First-principles data

Compound  Space group  System  Functional  Remark  Result
SmBi$_{2}$O$_{4}$Cl  P4/mmm, tetragonal  -  PET-OMat-S (machine-learned potential)  -  lowest optical-branch frequency at the BZ center (negative for an imaginary mode) 53.08 cm⁻¹
CdZn$_{4}$Se$_{2}$Te$_{3}$  R3m, rhombohedral  -  HSE06  -  lowest optical-branch frequency at the BZ center (negative for an imaginary mode) 28.41 cm⁻¹
BaMgOPo  P6$_{3}$mc, hexagonal  under biaxial strain of +3% in the (0001) plane  PBEsol+D3(BJ)-ATM+SOC  -  lowest optical-branch frequency at the BZ center (negative for an imaginary mode) 42.41 cm⁻¹
Sc$_{2}$CuAgSn$_{2}$S$_{6}$  Cm, monoclinic  uniaxially strained by +2% along [100]  r²SCAN  -  lowest optical-branch frequency at the BZ center (negative for an imaginary mode) 27.09 cm⁻¹; average ε$_{∞}$ 9.455; static refractive index n(0) averaged over directions 3.075
K$_{2}$CdO$_{2}$  I4/mmm, tetragonal  -  r²SCAN  -  lowest optical-branch frequency at the BZ center (negative for an imaginary mode) 78.09 cm⁻¹; average κ$_{L}$ at 300 K 3.207 W m-1 K-1; κ$_{L}$ (⊥ c, 300 K) 2.763 W m-1 K-1; c-axis lattice thermal conductivity at 300 K 4.095 W m-1 K-1; lattice thermal conductivity (κ$_{xx}$ + κ$_{yy}$ + κ$_{zz}$)/3 at 300 K with one isotope per element 3.240 W m-1 K-1
BaSr2O3  P-3m1  -  PET-OMat-S (machine-learned potential)  -  lowest optical-branch frequency at the BZ center (negative for an imaginary mode) 65.68 cm⁻¹; average κ$_{L}$ at 300 K 3.340 W m-1 K-1; κ$_{L}$ (⊥ c, 300 K) 3.588 W m-1 K-1; c-axis lattice thermal conductivity at 300 K 2.843 W m-1 K-1; lattice thermal conductivity (κ$_{xx}$ + κ$_{yy}$ + κ$_{zz}$)/3 at 300 K with one isotope per element 3.346 W m-1 K-1
Ti$_{2}$NiAu  P4mm, tetragonal  -  MACE-MPA-0 (machine-learned potential)  -  lowest optical-branch frequency at the BZ center (negative for an imaginary mode) 114.2 cm⁻¹
NiCu$_{4}$  I4/m, tetragonal  -  PET-OMAD-S (machine-learned potential)  -  lowest optical-branch frequency at the BZ center (negative for an imaginary mode) 164.2 cm⁻¹
PtIr$_{2}$Cu$_{3}$  P$\bar{6}$m2, hexagonal  -  PBEsol  -  lowest optical-branch frequency at the BZ center (negative for an imaginary mode) 42.20 cm⁻¹
Pd$_{3}$In  Pm$\bar{3}$m, cubic  uniaxially strained by +0.8% along [110]  r²SCAN  -  lowest optical-branch frequency at the BZ center (negative for an imaginary mode) 115.4 cm⁻¹
BaS2  I4/mcm  -  PBEsol  -  lowest optical-branch frequency at the BZ center (negative for an imaginary mode) -41.89 cm⁻¹
CsNaMg2Sb2  P4mm  -  PBEsol  -  lowest optical-branch frequency at the BZ center (negative for an imaginary mode) 55.06 cm⁻¹
ordered LuP0.75Sb0.25  No. 65  -  PBEsol  -  lowest optical-branch frequency at the BZ center (negative for an imaginary mode) 72.35 cm⁻¹
YAg  Cmcm, orthorhombic  -  r²SCAN  -  lowest optical-branch frequency at the BZ center (negative for an imaginary mode) 88.32 cm⁻¹
AuGeAs  P3m1, trigonal  -  r²SCAN  -  lowest optical-branch frequency at the BZ center (negative for an imaginary mode) 105.9 cm⁻¹
HfZr2Au  P4/mmm  -  PBEsol  -  lowest optical-branch frequency at the BZ center (negative for an imaginary mode) 73.07 cm⁻¹
Zn$_{6}$In$_{2}$N  Fm$\bar{3}$m, cubic  -  PET-OMat-S (machine-learned potential)  -  lowest optical-branch frequency at the BZ center (negative for an imaginary mode) 42.12 cm⁻¹
Au2CuSbSe4  I-42m  -  PBEsol  -  lowest optical-branch frequency at the BZ center (negative for an imaginary mode) 25.79 cm⁻¹
Sr$_{6}$AlFeO$_{2}$  Fm$\bar{3}$m, cubic  uniaxially strained by -1% along [111]  r²SCAN  doubtful  lowest optical-branch frequency at the BZ center (negative for an imaginary mode) -33.17 cm⁻¹
half-Heusler HfPdSn  F-43m  -  r²SCAN  -  lowest optical-branch frequency at the BZ center (negative for an imaginary mode) 151.1 cm⁻¹
Sr$_{2}$AgAuO$_{4}$  C2/m, monoclinic  -  CAM-B3LYP  -  lowest optical-branch frequency at the BZ center (negative for an imaginary mode) 75.67 cm⁻¹
Al$_{2}$Se$_{5}$  I4/m, tetragonal  under biaxial strain of +0.5% in the (001) plane  PBEsol  -  lowest optical-branch frequency at the BZ center (negative for an imaginary mode) 99.14 cm⁻¹; average ε$_{∞}$ 10.09; static refractive index n(0) averaged over directions 3.176; n$_{e}$ − n$_{o}$ -0.790
Co2MnNiB2  Fmm2, #42  strained +1.5% in shear between [001] and [100]  PBEsol  -  lowest optical-branch frequency at the BZ center (negative for an imaginary mode) 119.6 cm⁻¹
Heusler ZrRu$_{2}$Sn  -  under biaxial strain of +1% in the (001) plane  HSE06  -  lowest optical-branch frequency at the BZ center (negative for an imaginary mode) 183.1 cm⁻¹